- WAu3 [Fm-3m]: DFT-LDA (remark: doubtful: it includes the strain energy of another functional's geometry) ΔE_mix vs. Im-3m W and Im-3m Au 469.2 meV/atom